Q: What does DFT-r2SCAN give for ordered AlP0.5As0.5 [Pmn21, #31]?
A: The hole effective mass mh* harmonically averaged over directions is 0.457 m₀, the G_Hill is 48.29 GPa, the aggregate Young's modulus Y (VRH) is 121.3 GPa, the isotropic Poisson ratio (VRH) is 0.256 and the Vickers hardness (empirical model) is 7.291 GPa.

Task: estimate the DFT (LDA) result for PX-phase TiPbO3 (uniaxial strain ∥ [001]: +2%).
Answer: calculated band gap Eg 2.22 eV

Task: estimate the MACE-MPA-0 (machine-learned potential) result for Hg6S5Se [P-3m1, #164].
Answer: V/N 22.3 Å^3/atom

Q: What does DFT-PBEsol give for Fe2BiRuO6 [R3, #146] (remark: doubtful)?
A: The ΔEf is -1.12 eV atom⁻¹.

Task: estimate the DFT (LDA) result for ordered Al0.25Ga0.75P [P-43m, #215].
Answer: V/N 19.8 Å^3/atom

Task: estimate the MACE-MPA-0 (machine-learned potential) result for InGaAsSb [Pmm2].
Answer: bulk modulus B 47 GPa

Task: estimate the DFT-PBEsol result for YP [F-43m, #216].
Answer: calculated band gap Eg 1.51 eV
Measurements on YP (Fm-3m) find a band gap of 1.0 eV.

Q: What does DFT (LDA) give for ThCr2Si2-type Pd2SrSb2?
A: The D(E) averaged from about 0.2 eV below to about 0.2 eV above EF is 0.389 states/eV per atom.